Simulation summary

compound & case & method & remark & Ga 2p3/2 core-level shift with respect to the substrate line [eV] \\
\hline
amorphous InGaZnO4 surface at a coverage of 6.9 OH per nm² & surface Ga atom (bonded to 4 O, and to N of the adsorbate; 0.8 Å below the adsorbate-free surface's top heavy atom; one of 2 alike) beside intact adsorbed ZrCp(NMe2)3, adsorption density 0.86 nm⁻² & PBEsol ΔSCF on r2SCAN+rVV10 geometries & its lab check passed, but had no case like this; one small patch, and a learned potential made the glass; the surface is metastable, as it has a lower form; at best metastable, as a reacted form is lower & 0.23 \\